Calculated properties

Within MACE-MPA-0 (machine-learned potential), Zn substituting for Ga (site 2 of 8) in Ga8Se5S3 [P3m1] (1 in 24) (remark: doubtful: it includes the strain energy of another functional's geometry) is found to have an energy of substitution of 0.52 eV. Mg2CdZn2Se5 [Imm2] was studied in RS-DDH, where its theoretical widest DOS gap near the Fermi level EF equals 2.674 eV and its theoretical energy separation between the highest filled and lowest empty states equals 2.674 eV.